K2NiF6 (Fm-3m), neutral fluorine vacancy (VF), vs. pure elements, 36 atoms/cell / r2SCAN+rVV10 / ΔE_f: 2.42 eV